DFT results

Formula; Space group; Method; Compression modulus [GPa]
Co3Ir5; C2/c; DFT-r2SCAN; 295
Mg5Sn2Se3I8; P-3m1; r2SCAN+rVV10; 23